C₃H₆N₂S (space group P2₁/c), P = 0.5 GPa
functional: HISS
calculated E_g (direct): 5.476 eV